Computed values

| Formula | System | Theory | Remark | Result |
|---|---|---|---|---|
| InN:Si (P6_3mc, N_Si = 8.9×10²⁰ cm⁻³, substitutional on 2.78% of the In sublattice) | neutral dopants in a periodic supercell, undoped r2SCAN lattice parameters, without SOC | LAK on r2SCAN geometries | not checked against measurements | ratio of free-electron concentration to dopant concentration 1 |
| ferroelectric Pca2_1 Hf$_{0.5}$Zr$_{0.5}$O$_2$(001) film sandwiched between N-terminated TiN(111) electrodes under short-circuit conditions | 8 cation planes thick, ordered alloy, rock-salt TiN strained to fit the film, abrupt single-domain model, polarization counted from cubic fluorite, with 1/2 O added and 1/2 H added for each outermost cation at its top interface, polarized toward the top interface | PBEsol on r2SCAN+rVV10 geometries | not checked against measurements; an electrode reconstructed; an electrode reconstructed in the reference capacitor; includes any change in the interface's reconstruction | hydroxylation energy of the stoichiometric interface relative to O$_2$ and H$_2$ at 0 K, uncorrected -2.90 eV per OH added |
| an O vacancy with added H near the interface of amorphous Al2O3 on β-Ga2O3(-201) | 0.7 Å into the amorphous Al2O3 from interface 2 | r2SCAN | one site in one model; a lower structure may be missing; the passivant doesn't stay bonded at the defect; its depth differs with its charge; not checked against measurements | binding energy (positive if bound) relative to interstitial H 4.3 Å into the β-Ga2O3 (Fermi level at the VBM of β-Ga2O3) 1.10 eV |
| α-cristobalite SiO2(101) with 4.9 single silanols per nm² | band of the bend of OH bonded to Si (the 2nd highest in wavenumber of 4 such; one mode per cell) at the reacting site after the step O-H* + Si(nPr)(OMe)3 → O-Si(nPr)(OMe)2* + MeOH, 1.6 nm² cell | r2SCAN+rVV10 | the product may have lower forms | share of the assigned vibration in the band 77 % |
| t-HfO$_2$ | Co$_{i}$ center | HSE06 | a lower state may be missing; less sure for a partly filled d or f shell; the host's gap may be too narrow; this method missed its lab check | (2-/3-) charge transition level above the VBM 5.71 eV; (2-/3-) charge transition level below the CBM 0.62 eV |
| clean GaP(001)-2×4 with mixed dimers | reaction H2O(g) → OH* + H* (dissociative adsorption; OH goes to the Ga atom and H to the P atom) at the two atoms of one dimer (bare Ga and bare P), cell area 2.36 nm² | HSE06-D3(BJ)//r2SCAN+rVV10 | r2SCAN+rVV10 missed its lab check on barriers | energy barrier relative to the adsorbed reactants 0.78 eV; transition-state energy relative to the separated reactants 0.24 eV; activation barrier for the reverse reaction 0.98 eV |
| Pb adatom on free-standing 1L 1H-MoSe$_2$ with one top-face Se atom exchanged for O | landing site for approach from below | r2SCAN+rVV10 | - | Pb Bader charge 0.26 e; local magnetic moment on the Pb atom from Hirshfeld partitioning 1.40 Bohr magnetons; total spin magnetic moment 2 Bohr magnetons; closest Pb–Se distance 2.73 Å |
| amorphous multicomponent oxide with In, Ga and Zn cations in a mole ratio of 2:3:1 | O atom (bonded to 3 Ga at 1.87 to 1.92 Å), non-defective cell, melt-quench realization 8 | r2SCAN | such values missed their lab check; a learned potential made the glass | ¹⁷O NMR quadrupolar coupling parameter C_Q 5.54 MHz; asymmetry η$_Q$ of the quadrupole coupling tensor 0.52 |
| interstitial O near the interface of amorphous HfO2 on amorphous In2O3 | 3.4 Å into the amorphous HfO2 from interface 2, bonded to 3 Hf + 1 O at charge 0, bonded to 3 Hf at charge -2 | HSE06 | one site in one model | net spin magnetic moment in charge state 0 0.00 Bohr magnetons; nearest-neighbor distance of the O atom, to O, charge state 0 1.447 Å; Q(O) from IAO analysis, charge state 0 -0.38 e |
| Cu on Si at the coincident-site interface of tetragonal MoSi$_2$ (110) and bcc Ta (110) | areal solute density 1/1.06 nm⁻², commensurate 3:7 surface cells, θ = 24.7°, ε(Ta) = 1.4%, -3.1% | PBEsol | the same calculation in r2SCAN missed its lab check; an idealized interface, with no sites tried inside the Ta; the conductor would break within itself first | effect of solute on work of separation, per solute atom, Rice-Wang (positive = cohesion-enhancing, negative = embrittling), MoSi$_2$-side fracture surface carrying the solute -0.60 eV |
| β-Ga$_2$O$_3$ | Zn$_{Ga}$–S$_{O}$ pair, charge 0, spin 1/2, on the Ga site with 4 O at a mean 1.84 Å and the O site with 3 Ga at a mean 1.91 Å, about Cs symmetry, nucleus: O with 4 Ga at 1.88 to 2.10 Å, 2.96 Å from the atom with the most spin, mean of 2 alike | DD-PBE0 on HSE06 geometries | this charge is never the stable one | a$_{iso}$(¹⁷O) -3.60 MHz; ¹⁷O dipolar hyperfine coupling T (A∥ = a$_{iso}$ + 2T) -3.43 MHz; nuclear quadrupole coupling constant of ¹⁷O -2.65 MHz; N↑ − N↓ in the atom's Voronoi cell 0.019 electrons |
| amorphous In-Ga-Zn oxide (In:Ga:Zn = 1:1:4) | defect-free, quenched sample 6 | LAK ΔSCF on r2SCAN geometries | such values missed their lab check; a learned potential made the glass | shift in the average binding-energy separation (O 1s minus In 3d) with respect to crystalline In$_2$O$_3$ 0.04 eV; shift in mean XPS binding energy difference (O 1s − Ga 2p), referenced to crystalline β-phase Ga$_2$O$_3$ -0.12 eV; shift in the average binding-energy separation (O 1s minus Zn 2p) with respect to crystalline ZnO -0.20 eV |
| the gas-phase ligand exchange Co(Me-amd)2 + Zn(C2H5)2 → Co(Me-amd)(C2H5) + Zn(Me-amd)(C2H5) | Me-amd: N,N'-dimethylacetamidinate | collision-limit rate theory on PW6B95-D3(BJ)//ωB97X-D3(BJ) | not checked against measurements; no saddle was found, and the real rate may be far lower; a ground state's spin is unsure | base-10 logarithm of an upper limit to the limiting high-pressure rate constant k$_∞$ in cm³ molecule⁻¹ s⁻¹ at 100 °C -16.9; base-10 logarithm of an upper limit to the limiting high-pressure rate constant k$_∞$ in cm³ molecule⁻¹ s⁻¹ at 200 °C -15.1; base-10 logarithm of an upper limit to the limiting high-pressure rate constant k$_∞$ in cm³ molecule⁻¹ s⁻¹ at 300 °C -13.9; base-10 logarithm of an upper limit to the limiting high-pressure rate constant k$_∞$ in cm³ molecule⁻¹ s⁻¹ at 400 °C -13.0 |
| amorphous In-Ga-Zn oxide (In:Ga:Zn = 5:1:6) | O atom (neighbours Ga at 1.82 Å (which has 4 O), Zn at 1.97 Å (4 O), Zn at 2.02 Å (5 O), Zn at 2.03 Å (5 O)), defect-free, quenched sample 7, rearranged to a lower form, 1 eV broadening, energy scale calibrated to ZnO's measured peak | LAK with a full core hole on r2SCAN geometries | such values missed their lab check; a learned potential made the glass | O K-edge absorption onset at a cross section of 0.25 Mb 532.79 eV; E$_{centroid}$ (O K-edge XAS, 528–548 eV) 538.47 eV; O K-edge XAS peak position (only peak) 536.1 eV |
| amorphous Ga-Zn-O with Ga:Zn = 1:2 | Zn atom (bonded to 3 O; to 4 O without the defect; 1.74 Å from the defect) at an O vacancy (charge 0; the missing O was bonded to 1 Ga and 2 Zn; nearest metals Zn at 1.3 Å, Ga at 1.6 Å, Zn at 1.7 Å, Zn at 3.4 Å and Ga at 3.5 Å) | r2SCAN | such values missed their lab check; a learned potential made the glass | ⁶⁷Zn quadrupolar coupling constant C_Q -9.5 MHz; asymmetry η$_Q$ of the quadrupole coupling tensor 0.36 |
| isolated Rh adatom on Os(0001) | - | transition-state theory on r2SCAN+rVV10 | this method missed its lab check on barriers | adatom hop rate per path along the easy diffusion direction at 25 °C 6400 s⁻¹; adatom hop rate per path along the easy diffusion direction at 100 °C 370000 s⁻¹; adatom hop rate per path along the easy diffusion direction at 250 °C 3.8e+07 s⁻¹; adatom hop rate per path along the easy diffusion direction at 400 °C 4.9e+08 s⁻¹ |